* amorphous phase of ZnSnO3, reaction Sn-O + NH3 → Sn-NH2 + H-O of one molecule with one Sn-O bond, saddle-point configuration, typical Sn–O bond 2.06 Å, attacked Sn with 6 O, leaving O bonded to 2 Zn and 2 Sn, angles to the bond 91°, 98° and 104°: r2SCAN+rVV10 (remark: a learned potential made the glass; other bonds change too; the attacked bond doesn't fully break) QTAIM charge of the attacked Sn center 2.53 e, Bader charge q(O) of the leaving atom -1.30 e, Bader charge q of the N from the incoming molecule -1.46 e, Bader charge q(H) of the transferred atom 0.62 e